Compound & Symmetry & Functional & Elastic constant C44 [GPa] & Poisson's ratio (Hill average) & Vickers hardness (empirical estimate) [GPa] & Longitudinal speed of sound in a polycrystal [km/s] & Transverse speed of sound in a polycrystal [km/s] & Elastic Debye temperature [K] \\
\hline
SnSi5 & R32 & GFN1-xTB (tight binding) & 30.72 & 0.294 & 5.900 & 6.582 & 3.552 & 414.1 \\